Computed values

[HISS] YAlSbAsO₈ (I4̄m2): calculated E_gap = 4.4 eV
[MACE-MPA-0 (machine-learned potential)] ZrTaMo₂ (Fm3̄m): longitudinal sound velocity vl (polycrystalline) = 4.916 km/s, transverse wave speed cT in a polycrystalline solid = 1.812 km/s, θD from the mean sound velocity = 234.4 K